Computed values

At the rev-vdW-DF2 on r2SCAN+rVV10 geometries level, the reaction P-O + HBr → P-Br + H-O of one molecule with one P-O bond in BPSG dielectric containing three boron and two phosphorus atoms per 14 silicon atoms (represented by Si28B6P4O75) (cleavage of one 1.56 Å bond chosen for a low-lying transition state, between an attacked P bonded to 4 O and a leaving O bonded to 1 B and 1 P with a bond angle of 110°) (remark: not checked against measurements; the glass is a bond-switching model; other bonds change too; the molecule is no longer intact at the start; includes a lasting rearrangement of the glass) shows a pre-reactive complex energy relative to the separated reactants (free molecule and empty glass) of -0.13 eV.

At the r2SCAN+rVV10 level, the reaction Zn-O + H2 → Zn-H + H-O of one molecule with one Zn-O bond in amorphous Zn2SiO4 network (for a single typical 1.87 Å bond, target Zn 4-fold coordinated by O, leaving O attached to 1 Si and 2 Zn at 111° and 127° to the bond) (remark: not checked against measurements; a learned potential made the glass; the search is unsure in glasses with a metal) shows a pre-reactive complex energy relative to the separated reactants (free molecule and empty glass) of -0.10 eV.